La6YLuO12 (R-3, #148) by GGA-PBE -> energy of mixing from La3YO6 and La3LuO6 in the R-3 structure 4.773 meV/atom